Relaxed structures from a DFT study of the reaction O-B(OMe)2* + H2O → O-B(OH)(OMe)* + MeOH (co-reactant's ligand exchange; following O-H* + B(OMe)3 → O-B(OMe)2* + MeOH; the grafted B is bonded to one O of the surface) on α-cristobalite SiO2(101) with 4.9 single silanols per nm²

They can include metastable forms, forms that only their symmetry keeps from distorting, and reference structures, such as a clean host or a free molecule. Many lattices were held, and may come from another functional. Learned potentials proposed many of the starting structures, and made any amorphous part.

A slab (1 B, 1 C, 19 H, 66 O and 32 Si atoms), relaxed in r2SCAN+rVV10 with the first 40 atoms held:
119
Lattice="12.8567 0 0 -2.0524 12.6918 0 0 0 25" pbc="T T F"
H 7.08 2.814 6
H 3.353 5.987 6
H -0.375 9.16 6
H 8.755 12.333 6
H 1.73 0.184 6.474
H 10.859 3.357 6.474
H 7.132 6.53 6.474
H 3.405 9.703 6.474
O 5.86 1.102 7.332
O 2.133 4.275 7.332
O 11.262 7.448 7.332
O 7.535 10.621 7.332
Si 6.589 2.542 7.355
Si 2.862 5.715 7.355
Si -0.866 8.888 7.355
Si 8.264 12.061 7.355
Si 2.254 0.294 7.843
O 9.266 0.518 7.774
Si 11.383 3.467 7.843
O 5.539 3.691 7.774
Si 7.656 6.64 7.843
O 1.812 6.864 7.774
Si 3.929 9.813 7.843
O 10.942 10.037 7.774
O 0 2.816 7.898
O 9.129 5.989 7.898
O 5.402 9.162 7.898
O 1.675 12.335 7.898
Si 5.232 0.017 8.345
O 2.383 1.84 8.29
Si 1.505 3.19 8.345
O 11.512 5.013 8.29
Si 10.634 6.363 8.345
O 7.785 8.186 8.29
Si 6.907 9.536 8.345
O 4.058 11.358 8.29
O 7.806 2.577 8.414
O 4.078 5.75 8.414
O 0.351 8.923 8.414
O 9.48 12.096 8.414
Si 9.111 1.723 8.847
Si 10.773 11.237 8.849
O 10.41 2.681 8.863
Si 5.378 4.892 8.857
O 6.68 5.848 8.865
Si 1.647 8.066 8.851
O 2.955 9.016 8.87
O -0.771 12.183 8.869
O 1.547 3.837 9.818
O 10.687 7.014 9.817
O 6.918 10.151 9.838
O 5.264 0.608 9.856
O 8.957 1.151 10.344
O 10.498 10.664 10.332
O 5.188 4.321 10.358
O 1.413 7.507 10.35
O 0.186 2.072 11.204
O 9.215 5.322 11.173
Si 10.013 6.729 11.247
Si 4.637 0.322 11.317
Si 0.911 3.521 11.26
O 5.502 8.486 11.298
Si 6.295 9.902 11.305
O 1.799 11.589 11.256
O -0.157 4.68 11.616
O 8.992 7.923 11.599
O 3.612 1.514 11.693
O 5.302 11.118 11.676
Si 11.042 10.807 11.846
Si 9.461 1.385 11.866
Si 5.68 4.5 11.894
Si 1.911 7.628 11.882
O -0.347 10.132 11.909
O 3.394 7.023 12.031
O 10.926 0.758 12.118
O 7.168 3.907 12.101
O 9.583 2.952 12.243
Si 8.71 4.304 12.334
O 5.771 6.061 12.312
Si 1.149 10.547 12.307
O -1.64 12.353 12.279
Si 12.486 1.073 12.364
O 2.085 3.564 12.366
O 11.17 6.703 12.378
Si 4.914 7.428 12.381
O 2.013 9.177 12.374
O 7.472 9.9 12.411
O 5.77 0.288 12.475
Si -0.388 5.815 12.748
O 8.387 0.648 12.803
Si 3.379 2.687 12.794
O 4.667 3.669 12.842
O 0.895 6.801 12.831
Si 8.776 9.02 12.773
O 10.051 10.017 12.847
Si 5.139 12.26 12.823
O -0.123 1.788 13.808
O 8.921 5.031 13.783
O 1.15 11.251 13.768
O 4.928 8.092 13.867
H 0.792 1.768 14.134
H 9.817 4.969 14.147
O 2.971 2.074 14.235
O -0.745 5.103 14.168
H 8.679 7.331 14.23
O 8.481 8.275 14.184
H -0.424 4.2 14.294
H 5.786 8.304 14.256
O 5.174 11.674 14.32
H 3.431 1.301 14.622
H 2.846 9.568 14.63
H 4.494 11.055 14.633
B 2.034 11.369 14.794
O 2.909 10.375 15.16
O 2.038 12.555 15.466
H 6.014 0.156 16.204
C 4.987 0.09 16.566
H 4.691 1.033 17.023
H 2.852 11.976 17.297

A slab (1 B, 1 C, 19 H, 66 O and 32 Si atoms), relaxed in r2SCAN+rVV10 with the first 40 atoms held:
119
Lattice="12.8567 0 0 -2.0524 12.6918 0 0 0 25" pbc="T T F"
H 7.08 2.814 6
H 3.353 5.987 6
H -0.375 9.16 6
H 8.755 12.333 6
H 1.73 0.184 6.474
H 10.859 3.357 6.474
H 7.132 6.53 6.474
H 3.405 9.703 6.474
O 5.86 1.102 7.332
O 2.133 4.275 7.332
O 11.262 7.448 7.332
O 7.535 10.621 7.332
Si 6.589 2.542 7.355
Si 2.862 5.715 7.355
Si -0.866 8.888 7.355
Si 8.264 12.061 7.355
Si 2.254 0.294 7.843
O 9.266 0.518 7.774
Si 11.383 3.467 7.843
O 5.539 3.691 7.774
Si 7.656 6.64 7.843
O 1.812 6.864 7.774
Si 3.929 9.813 7.843
O 10.942 10.037 7.774
O 0 2.816 7.898
O 9.129 5.989 7.898
O 5.402 9.162 7.898
O 1.675 12.335 7.898
Si 5.232 0.017 8.345
O 2.383 1.84 8.29
Si 1.505 3.19 8.345
O 11.512 5.013 8.29
Si 10.634 6.363 8.345
O 7.785 8.186 8.29
Si 6.907 9.536 8.345
O 4.058 11.358 8.29
O 7.806 2.577 8.414
O 4.078 5.75 8.414
O 0.351 8.923 8.414
O 9.48 12.096 8.414
Si 9.108 1.72 8.855
O 10.409 2.677 8.865
Si 5.378 4.892 8.855
O 6.681 5.848 8.865
Si 1.651 8.065 8.852
O 2.954 9.022 8.867
Si 10.776 11.238 8.851
O -0.772 12.187 8.868
O 5.232 0.635 9.84
O 1.531 3.843 9.816
O 10.67 7.011 9.82
O 6.934 10.18 9.822
O 10.534 10.664 10.341
O 8.936 1.156 10.359
O 5.187 4.325 10.357
O 1.463 7.484 10.35
O 0.12 2.144 11.231
O 9.203 5.337 11.208
O 5.452 8.527 11.222
Si 4.593 0.42 11.307
Si 0.87 3.581 11.258
Si 9.988 6.754 11.252
Si 6.254 9.937 11.259
O 1.729 11.706 11.316
O -0.173 4.773 11.587
O 8.962 7.955 11.581
O 5.25 11.151 11.595
O 3.597 1.642 11.654
Si 9.413 1.373 11.895
Si 5.665 4.544 11.891
Si 1.923 7.694 11.888
Si 11.033 10.846 11.869
O -0.356 10.197 12.032
O 7.139 3.937 12.135
O 10.889 0.775 12.152
O 3.4 7.101 12.154
O 9.52 2.94 12.277
O 5.787 6.115 12.256
O 2.028 9.261 12.271
O -1.673 12.404 12.269
O 5.771 0.423 12.415
Si 12.446 1.118 12.381
O 2.033 3.641 12.375
Si 8.685 4.317 12.365
O 11.14 6.765 12.389
Si 4.949 7.488 12.367
O 7.41 9.934 12.391
Si 1.161 10.619 12.371
Si -0.397 5.894 12.737
Si 8.727 9.063 12.742
O 8.359 0.589 12.834
Si 3.343 2.78 12.788
O 0.872 6.898 12.83
O 9.998 10.061 12.837
Si 5.051 12.262 12.764
O 4.621 3.775 12.855
O -0.149 1.813 13.832
O 8.912 5.04 13.813
O 5.18 8.189 13.826
O 1.251 11.244 13.852
H 0.773 1.805 14.139
O 8.378 8.313 14.146
O 2.939 2.138 14.213
H 9.814 4.985 14.162
O -0.739 5.169 14.156
H 8.687 7.402 14.244
H 6.092 8.166 14.155
O 4.82 11.537 14.196
H -0.385 4.281 14.293
H 4.993 10.591 14.256
H 3.469 1.424 14.628
H 2.903 8.692 14.918
B 1.933 11.437 15.015
H 1.139 8.922 15.074
O 4.198 0.052 15.398
C 2.107 9.074 15.561
O 2.33 10.454 15.853
H 4.73 0.11 16.197
H 2.121 8.534 16.507

A slab (1 B, 1 C, 19 H, 66 O and 32 Si atoms), relaxed in r2SCAN+rVV10 with the first 40 atoms held:
119
Lattice="12.8567 0 0 -2.0524 12.6918 0 0 0 25" pbc="T T F"
H 7.08 2.814 6
H 3.353 5.987 6
H -0.375 9.16 6
H 8.755 12.333 6
H 1.73 0.184 6.474
H 10.859 3.357 6.474
H 7.132 6.53 6.474
H 3.405 9.703 6.474
O 5.86 1.102 7.332
O 2.133 4.275 7.332
O 11.262 7.448 7.332
O 7.535 10.621 7.332
Si 6.589 2.542 7.355
Si 2.862 5.715 7.355
Si -0.866 8.888 7.355
Si 8.264 12.061 7.355
Si 2.254 0.294 7.843
O 9.266 0.518 7.774
Si 11.383 3.467 7.843
O 5.539 3.691 7.774
Si 7.656 6.64 7.843
O 1.812 6.864 7.774
Si 3.929 9.813 7.843
O 10.942 10.037 7.774
O 0 2.816 7.898
O 9.129 5.989 7.898
O 5.402 9.162 7.898
O 1.675 12.335 7.898
Si 5.232 0.017 8.345
O 2.383 1.84 8.29
Si 1.505 3.19 8.345
O 11.512 5.013 8.29
Si 10.634 6.363 8.345
O 7.785 8.186 8.29
Si 6.907 9.536 8.345
O 4.058 11.358 8.29
O 7.806 2.577 8.414
O 4.078 5.75 8.414
O 0.351 8.923 8.414
O 9.48 12.096 8.414
Si 9.109 1.72 8.855
O 10.409 2.678 8.865
Si 5.378 4.892 8.854
O 6.681 5.848 8.865
Si 1.651 8.065 8.853
O 2.953 9.022 8.867
Si 10.776 11.238 8.85
O -0.772 12.188 8.868
O 5.229 0.636 9.839
O 1.528 3.845 9.815
O 10.668 7.011 9.821
O 6.932 10.179 9.823
O 10.536 10.663 10.34
O 8.939 1.155 10.359
O 5.189 4.321 10.355
O 1.464 7.487 10.352
O 0.115 2.15 11.234
O 9.193 5.345 11.212
O 5.443 8.537 11.231
Si 4.591 0.426 11.307
Si 0.866 3.587 11.257
Si 9.983 6.759 11.252
Si 6.25 9.944 11.261
O 1.732 11.71 11.325
O -0.178 4.779 11.585
O 8.961 7.964 11.579
O 5.253 11.166 11.593
O 3.591 1.647 11.651
Si 9.414 1.376 11.895
Si 5.663 4.545 11.89
Si 1.922 7.697 11.891
Si 11.035 10.851 11.868
O -0.355 10.201 12.038
O 7.136 3.938 12.143
O 10.889 0.779 12.159
O 5.784 6.118 12.245
O 3.397 7.102 12.162
O 9.52 2.945 12.27
O 2.027 9.263 12.277
O -1.671 12.409 12.264
O 5.772 0.441 12.412
Si 12.447 1.122 12.384
O 2.028 3.65 12.373
Si 8.682 4.319 12.367
O 11.134 6.769 12.391
Si 4.946 7.49 12.371
O 7.407 9.94 12.394
Si 1.162 10.621 12.378
Si -0.401 5.899 12.736
Si 8.726 9.071 12.74
O 8.36 0.596 12.836
Si 3.337 2.786 12.784
O 0.868 6.902 12.831
O 9.996 10.07 12.837
Si 5.046 12.275 12.762
O 4.616 3.78 12.854
O -0.141 1.81 13.837
O 8.916 5.034 13.819
O 5.183 8.174 13.835
O 1.247 11.242 13.86
H 0.785 1.807 14.134
O 8.381 8.323 14.146
O 2.929 2.141 14.208
H 9.823 4.978 14.157
O -0.743 5.173 14.155
H 6.097 8.148 14.159
O 4.791 11.55 14.19
H -0.373 4.293 14.301
H 8.703 7.419 14.252
H 5.047 10.625 14.283
H 3.461 1.429 14.624
H 2.904 8.701 14.973
B 1.929 11.448 15.021
H 1.138 8.938 15.087
O 4.199 0.068 15.387
C 2.095 9.093 15.594
O 2.317 10.475 15.876
H 4.738 0.133 16.181
H 2.085 8.565 16.547

A slab (1 B, 1 C, 19 H, 66 O and 32 Si atoms), relaxed in r2SCAN+rVV10 with the first 40 atoms held:
119
Lattice="12.8567 0 0 -2.0524 12.6918 0 0 0 25" pbc="T T F"
H 7.08 2.814 6
H 3.353 5.987 6
H -0.375 9.16 6
H 8.755 12.333 6
H 1.73 0.184 6.474
H 10.859 3.357 6.474
H 7.132 6.53 6.474
H 3.405 9.703 6.474
O 5.86 1.102 7.332
O 2.133 4.275 7.332
O 11.262 7.448 7.332
O 7.535 10.621 7.332
Si 6.589 2.542 7.355
Si 2.862 5.715 7.355
Si -0.866 8.888 7.355
Si 8.264 12.061 7.355
Si 2.254 0.294 7.843
O 9.266 0.518 7.774
Si 11.383 3.467 7.843
O 5.539 3.691 7.774
Si 7.656 6.64 7.843
O 1.812 6.864 7.774
Si 3.929 9.813 7.843
O 10.942 10.037 7.774
O 0 2.816 7.898
O 9.129 5.989 7.898
O 5.402 9.162 7.898
O 1.675 12.335 7.898
Si 5.232 0.017 8.345
O 2.383 1.84 8.29
Si 1.505 3.19 8.345
O 11.512 5.013 8.29
Si 10.634 6.363 8.345
O 7.785 8.186 8.29
Si 6.907 9.536 8.345
O 4.058 11.358 8.29
O 7.806 2.577 8.414
O 4.078 5.75 8.414
O 0.351 8.923 8.414
O 9.48 12.096 8.414
Si 9.112 1.723 8.847
Si 10.773 11.237 8.848
O 10.41 2.681 8.863
Si 5.378 4.892 8.857
O 6.68 5.849 8.866
Si 1.647 8.067 8.85
O 2.956 9.016 8.871
O -0.771 12.183 8.87
O 1.547 3.835 9.819
O 10.685 7.016 9.816
O 6.917 10.152 9.838
O 5.268 0.611 9.855
O 8.959 1.147 10.344
O 10.498 10.66 10.33
O 5.191 4.322 10.359
O 1.411 7.509 10.35
O 0.183 2.074 11.208
O 9.22 5.32 11.174
Si 10.013 6.73 11.247
O 1.806 11.587 11.248
Si 4.639 0.322 11.315
Si 0.912 3.52 11.263
O 5.513 8.482 11.304
Si 6.299 9.902 11.307
O -0.152 4.683 11.622
O 8.99 7.92 11.603
O 3.611 1.51 11.692
O 5.3 11.112 11.68
Si 11.047 10.804 11.842
Si 9.463 1.38 11.865
Si 5.683 4.497 11.896
Si 1.915 7.63 11.88
O -0.341 10.131 11.902
O 3.397 7.023 12.024
O 10.927 0.752 12.121
O 7.171 3.907 12.103
O 9.585 2.947 12.239
Si 8.714 4.301 12.335
O 5.77 6.056 12.32
Si 1.154 10.548 12.301
O -1.635 12.35 12.272
Si 12.488 1.069 12.365
O 2.087 3.56 12.368
O 11.173 6.708 12.375
Si 4.916 7.425 12.383
O 2.019 9.179 12.374
O 7.479 9.908 12.409
O 5.772 0.289 12.473
Si -0.385 5.822 12.749
O 8.389 0.643 12.803
Si 3.381 2.682 12.794
O 4.671 3.663 12.841
O 0.899 6.806 12.833
Si 8.78 9.023 12.773
O 10.06 10.013 12.845
Si 5.139 12.258 12.825
O -0.118 1.774 13.813
O 8.928 5.023 13.785
O 1.155 11.26 13.759
O 4.919 8.088 13.87
H 0.799 1.755 14.135
H 9.828 4.968 14.142
O 2.977 2.069 14.236
O -0.75 5.118 14.172
H 8.681 7.342 14.24
O 8.482 8.286 14.187
H -0.406 4.228 14.321
H 5.773 8.306 14.263
O 5.17 11.674 14.323
H 3.438 1.298 14.624
H 2.842 9.563 14.609
H 4.492 11.052 14.633
B 2.033 11.363 14.791
O 2.903 10.363 15.151
O 2.036 12.541 15.477
H 5.999 0.168 16.238
C 4.972 0.056 16.592
H 4.645 0.967 17.091
H 2.859 11.906 17.283

A slab (1 B, 1 C, 19 H, 66 O and 32 Si atoms), relaxed in r2SCAN+rVV10 with the first 40 atoms held:
119
Lattice="12.8567 0 0 -2.0524 12.6918 0 0 0 25" pbc="T T F"
H 7.08 2.814 6
H 3.353 5.987 6
H -0.375 9.16 6
H 8.755 12.333 6
H 1.73 0.184 6.474
H 10.859 3.357 6.474
H 7.132 6.53 6.474
H 3.405 9.703 6.474
O 5.86 1.102 7.332
O 2.133 4.275 7.332
O 11.262 7.448 7.332
O 7.535 10.621 7.332
Si 6.589 2.542 7.355
Si 2.862 5.715 7.355
Si -0.866 8.888 7.355
Si 8.264 12.061 7.355
Si 2.254 0.294 7.843
O 9.266 0.518 7.774
Si 11.383 3.467 7.843
O 5.539 3.691 7.774
Si 7.656 6.64 7.843
O 1.812 6.864 7.774
Si 3.929 9.813 7.843
O 10.942 10.037 7.774
O 0 2.816 7.898
O 9.129 5.989 7.898
O 5.402 9.162 7.898
O 1.675 12.335 7.898
Si 5.232 0.017 8.345
O 2.383 1.84 8.29
Si 1.505 3.19 8.345
O 11.512 5.013 8.29
Si 10.634 6.363 8.345
O 7.785 8.186 8.29
Si 6.907 9.536 8.345
O 4.058 11.358 8.29
O 7.806 2.577 8.414
O 4.078 5.75 8.414
O 0.351 8.923 8.414
O 9.48 12.096 8.414
Si 9.111 1.721 8.849
Si 1.645 8.064 8.846
Si 10.774 11.237 8.849
O 10.41 2.679 8.864
Si 5.38 4.895 8.853
O 6.681 5.85 8.865
O 2.953 9.016 8.871
O -0.771 12.185 8.869
O 1.551 3.826 9.826
O 10.691 7.021 9.812
O 6.912 10.17 9.833
O 5.251 0.591 9.862
O 8.949 1.148 10.346
O 1.401 7.471 10.329
O 10.515 10.662 10.334
O 5.208 4.33 10.358
O 0.208 2.055 11.218
O 9.263 5.307 11.177
Si 10.033 6.729 11.248
Si 4.654 0.347 11.344
Si 0.916 3.51 11.27
O 5.509 8.503 11.281
Si 6.301 9.921 11.307
O 1.803 11.625 11.369
O -0.155 4.663 11.633
O 8.997 7.906 11.606
O 3.643 1.562 11.693
O 5.303 11.121 11.713
Si 1.938 7.593 11.845
Si 11.074 10.786 11.844
Si 9.475 1.363 11.864
Si 5.727 4.531 11.881
O -0.314 10.111 11.9
O 3.421 6.974 11.955
O 10.943 0.726 12.078
O 7.202 3.916 12.092
O 9.608 2.929 12.243
Si 8.75 4.291 12.337
O 5.827 6.092 12.293
Si 4.92 7.429 12.342
O 2.067 9.146 12.303
Si 1.18 10.502 12.349
O -1.611 12.332 12.29
Si 12.495 1.042 12.358
O 2.083 3.556 12.389
O 11.203 6.721 12.367
O 7.492 9.904 12.398
O 5.812 0.358 12.471
Si -0.368 5.821 12.748
O 8.427 0.622 12.824
Si 3.424 2.743 12.78
O 4.699 3.731 12.839
O 0.935 6.781 12.82
Si 8.789 9.016 12.771
O 10.077 9.998 12.841
Si 5.143 12.273 12.857
O -0.155 1.747 13.816
O 8.957 5.013 13.786
O 4.853 8.093 13.826
O 1.162 11.045 13.872
H 0.74 1.71 14.18
H 9.853 4.962 14.151
O -0.745 5.138 14.178
H 8.683 7.342 14.246
O 8.491 8.287 14.187
O 3.087 2.14 14.256
H 5.674 8.345 14.265
H -0.387 4.259 14.353
H 3.183 9.483 14.367
O 5.125 11.708 14.356
H 4.411 11.141 14.699
H 3.801 1.742 14.762
B 1.874 10.853 15.028
O 3.022 10.098 15.098
H 2.119 0.049 15.335
O 1.492 11.464 16.172
C 0.242 12.148 16.236
H -0.575 11.431 16.35
H 2.322 0.109 17.108
